Computed values

| formula | symmetry | case | functional | remark | result |
|---|---|---|---|---|---|
| TiAuIn2 | P4/mmm | neutral In-on-Au antisite, 32-atom cell, from the pure elements | PBEsol | - | formation energy 0.61 eV |
| Ta6WMo intermetallic | I4/mmm, no. 139 | (100) surface plane, 6.9 Å film | PBEsol | - | work function 4.81 eV |
| Zr4HfSe7Te3 | P3m1, no. 156 | neutral point defect v_Se (site 2 of 7), 45-atom cell, from the pure elements | rVV10 | - | formation energy 3.54 eV |
| Ta2WMo | P4mm | - | r2SCAN | - | lattice constant a 3.207 Å; lattice constant c 6.540 Å; density 15.84 g/cm³; mean distance to the nearest neighbour 2.769 Å; shortest distance between two atoms 2.740 Å |
| tungsten cobalt nickel silicide (WCo4NiSi9) | R3m, no. 160 | neutral point defect v_Si (site 5 of 9), 45-atom cell | HISS | - | density of states within about 0.4 eV of the Fermi level 0.199 states/eV per atom |
| manganese rhodium antimonide (MnRhSb) | F-43m, no. 216 | (110) surface plane, 8.5 Å film | HSE06 | - | computed band gap 0.00 eV |
| Y2Mn2Ga2B | C2/m | - | MACE-MPA-0 (machine-learned potential) | - | shear modulus (Hill average) 33.21 GPa; Young's modulus (Hill average) 86.57 GPa; Poisson's ratio (Hill average) 0.303; longitudinal speed of sound in a polycrystal 4.489 km/s; transverse speed of sound in a polycrystal 2.385 km/s; elastic Debye temperature 303.9 K |
| V4Al5 intermetallic | I4/mmm, no. 139 | - | r2SCAN | - | density of states within about 0.2 eV of the Fermi level 0.580 states/eV per atom |
| Sr4Sb2N | I4/mmm, no. 139 | (100) surface plane, 5.0 Å film | PBEsol | doubtful | density of states within about 0.2 eV of the Fermi level 0.938 states/eV per atom |
| hafnium germanide (Hf3Ge2) | P4/mbm, no. 127 | point defect Rh_Ge, 1 in 12 | HSE06 | - | substitution energy 0.68 eV |
| titanium tantalum aluminum carbide (Ti2TaAlC2) | P-3m1, no. 164 | - | rev-vdW-DF2 | doubtful: it includes the strain energy of another functional's geometry | formation energy -0.79 eV per atom |
| Sc5HfAg4 intermetallic | P4/mmm, no. 123 | - | r2SCAN | - | density of states within about 0.4 eV of the Fermi level 0.953 states/eV per atom |